compound & symmetry & case & theory & result \\
\hline
SnO & P63mc & - & TASK & calculated offset of the lowest direct gap above the band gap from the TASK meta-GGA 0.28 eV \\
BaSiO3 & P212121 & - & DD-r2SCANH with spin-orbit coupling & calculated electronic band gap 8.31 eV \\
(SF$_3$)(BF$_4$) & No. 186 & - & DFT-HSE06 & calculated min. direct gap 7.99 eV \\
Nb$_6$PtGe & No. 200 & - & DFT-r2SCAN & enthalpy of formation -0.37 eV atom⁻¹ \\
Mo3Sb4AsTe2 & I4/mmm & wavelength: 2000 & HSE06 with independent particles, at 2000 nm & refractive index n at 2000 nm from the HSE06 band structure (below the direct band gap) 4.44; optical birefringence at λ = 2000 nm calculated from HSE06 bands (provided ħω is below the direct bandgap) 0.021 \\
Na4SrBi2 & I41/amd & - & HSE06+D3 & magnetization M 0.00 μB/atom \\
NaGeB$_3$ & No. 166 & - & DFT-r2SCAN & shear elastic modulus 62 GPa; modulus of elasticity 155 GPa \\
CsRbHfO3 & Pnma, no. 62 & temperature: 300 & Boltzmann equation in r2SCAN+rVV10 & average κ$_{lat}$ (r2SCAN+vdW, 300 K) 1.55 W/(m K); minimum over directions of the lattice thermal conductivity κ$_l$ at 300 K from r2SCAN Boltzmann transport 1.15 W/(m K); max/min LTC anisotropy at 300 K (DFT-r2SCAN + BTE) 2.00; average phonon linewidth-to-frequency ratio at 300 K from the Boltzmann transport equation with r2SCAN 3.42 %; ratio of coherence conductivity κ$_c$ to total lattice thermal conductivity κ$_L$ at 300 K (BTE with the r2SCAN functional) 14.38 % \\